DFT results

Task: estimate the r2SCAN result for K3CuF5 in C2/c.
Answer: largest atomic moment 0.73 μB, magnetisation 0.00 T and lead of parallel spins over the best other order -2.4 meV per magnetic atom

Task: estimate the PBE result for HfTa₄VO₃ in Pmmn, #59.
Answer: density 12.74 g/cm³, energy above competing phases 212 meV/atom, cohesive energy 7.37 eV/atom and states at Fermi level 0.54 per eV per atom